Computed values

Ca₃In₁₂Zn (space group P4/mmm, No. 123) was studied in DFT-r2SCAN, where its states at the Fermi level equals 0.38 per eV per atom.

Ga₂Mn₆N (space group P4/mmm, No. 123) was studied in DFT-r2SCAN, where its states at the Fermi level equals 0.61 per eV per atom.